| Compound | Symmetry | System | Method | Remark | Result |
|---|---|---|---|---|---|
| LaMn$_{3}$Si$_{2}$ | P6/mmm | AFM, alternating (0001) planes | GGA-PBEsol | - | electronic DOS in a window of about ±0.4 eV centered on the Fermi energy 1.038 states/eV per atom; maximum local spin moment 1.781 μ_B; ΔE vs. FM start 53.03 meV per Mn atom |
| CuIn$_{5}$O$_{8}$ | F-43m | - | GGA-PBE | - | electronic DOS in a window of about ±0.4 eV centered on the Fermi energy 0.230 states/eV per atom |
| Fe$_{5}$Pt$_{3}$Ni$_{4}$ | Pm | - | GGA-PBEsol | - | electronic DOS in a window of about ±0.4 eV centered on the Fermi energy 0.997 states/eV per atom; near-E$_{F}$ spin polarization -33.87 %; maximum local spin moment 2.813 μ_B |
| WMoSeTe$_{3}$ | Pm | +1% (001) biaxial strain | PBE+D3(BJ) | - | electronic DOS in a window of about ±0.4 eV centered on the Fermi energy 0.339 states/eV per atom; strain energy 2.168 meV/atom; mean in-plane stress (negative in compression) 1.570 GPa |
| VMo$_{3}$S$_{8}$ | Imm2 | - | optB88-vdW | doubtful | electronic DOS in a window of about ±0.4 eV centered on the Fermi energy 0.255 states/eV per atom |
| Ni9Al3C | P4/mmm | +2.4% biaxial strain in the (001) plane | WC | doubtful: the average over energy may be far from the value at the Fermi level itself, and can even change the other way | electronic DOS in a window of about ±0.4 eV centered on the Fermi energy 0.643 states/eV per atom |
| TaPI | P3m1 | - | DFT-LDA | doubtful | electronic DOS in a window of about ±0.4 eV centered on the Fermi energy 0.512 states/eV per atom |
| HgBa2Ca2Cu3O8 | P4/mmm | - | GGA-PBEsol | doubtful | electronic DOS in a window of about ±0.4 eV centered on the Fermi energy 0.150 states/eV per atom |
| YNi$_{4}$B | P6/mmm | - | LAK | - | electronic DOS in a window of about ±0.4 eV centered on the Fermi energy 0.568 states/eV per atom |
| TaNbCN | P-6 | +2% uniaxial deformation along [0001] | r2SCAN meta-GGA | - | electronic DOS in a window of about ±0.4 eV centered on the Fermi energy 0.319 states/eV per atom |
| KInP2Te7 | C2 | - | r2SCAN meta-GGA | - | electronic DOS in a window of about ±0.4 eV centered on the Fermi energy 0.288 states/eV per atom |
| NbTi$_{2}$W$_{3}$N$_{6}$ | P3m1 | external pressure of 7.5 GPa | r2SCAN meta-GGA | - | electronic DOS in a window of about ±0.4 eV centered on the Fermi energy 0.384 states/eV per atom |
| RuRhCo$_{2}$Al$_{4}$ | Pmm2 | - | WC | - | electronic DOS in a window of about ±0.4 eV centered on the Fermi energy 0.398 states/eV per atom |
| Ti6AlSiC4 | P-6m2 | +3% biaxial strain in the (0001) plane, other dimensions held | DFT-LDA | - | electronic DOS in a window of about ±0.4 eV centered on the Fermi energy 0.324 states/eV per atom |
| Lu$_{2}$CoRu$_{5}$B$_{4}$ | Cmmm | -1% (010) biaxial strain | GGA-PBE | - | electronic DOS in a window of about ±0.4 eV centered on the Fermi energy 0.624 states/eV per atom |
| HfTa$_{2}$Nb$_{4}$N$_{7}$ | C2/m | - | GGA-PBE | - | electronic DOS in a window of about ±0.4 eV centered on the Fermi energy 0.375 states/eV per atom |
| PbSi$_{5}$C$_{5}$Sn | P3m1 | - | rev-vdW-DF2 | - | electronic DOS in a window of about ±0.4 eV centered on the Fermi energy 0.131 states/eV per atom |
| Au$_{5}$CoSn$_{6}$ | P-3m1 | - | vdW-DF | - | electronic DOS in a window of about ±0.4 eV centered on the Fermi energy 0.538 states/eV per atom |
| NbW$_{3}$S$_{2}$Se$_{6}$ | Cm | - | PBE+D3(BJ) | doubtful: the average over energy may be far from the value at the Fermi level itself, and can even change the other way | electronic DOS in a window of about ±0.4 eV centered on the Fermi energy 0.270 states/eV per atom |
| HfNbSiGeO$_{8}$ | Cm | - | GGA-PBE | - | electronic DOS in a window of about ±0.4 eV centered on the Fermi energy 0.246 states/eV per atom |
| CeNO$_{4}$ | Cmcm | +3% uniaxial deformation along [100] | GGA-PBE | doubtful | electronic DOS in a window of about ±0.4 eV centered on the Fermi energy 0.771 states/eV per atom; near-E$_{F}$ spin polarization 83.57 % |
| HfVTi$_{2}$O$_{8}$ | Cmmm | - | GGA-PBEsol | doubtful | electronic DOS in a window of about ±0.4 eV centered on the Fermi energy 0.274 states/eV per atom; near-E$_{F}$ spin polarization 92.05 % |
| ordered Si$_{0.75}$Sn$_{0.25}$ | P3m1 | external pressure of 1.5 GPa | GGA-PBEsol | - | electronic DOS in a window of about ±0.4 eV centered on the Fermi energy 0.111 states/eV per atom |
| NiSb3 | Im-3 | -1.5% biaxial strain in the (110) plane | GGA-PBE | - | electronic DOS in a window of about ±0.4 eV centered on the Fermi energy 0.518 states/eV per atom; strain energy 4.426 meV/atom; mean in-plane stress (negative in compression) -1.926 GPa |